Simulation summary

At the PBEsol on HSE06 geometries level, a palladium dopant on a gallium site (PdGa) in GaN (charge +1, spin 1, about C3v symmetry, nucleus: Pd with 4 N at 1.97 to 2.06 Å, part of the defect and with the most spin) (remark: transition-metal guests' couplings missed their lab check; the orbital term is left out, and may be large) shows a ¹⁰⁵Pd axial hyperfine constant b (with A∥ = a + 2b) of 17.6 MHz.